Computed values

formula; space group; system; theory; quantum efficiency η at λ = 530 nm [%]; η × f_3dB [GHz]
LaPtBr; P2₁3, #198; wavelength: 530, thickness: 600, diameter: 10, bias: 0.5, gap: HSE06, bands: semilocal; a photodiode's simulation (drift-diffusion, with HSE06's gap and AMSET on r2SCAN's bands); 0.00; 0.00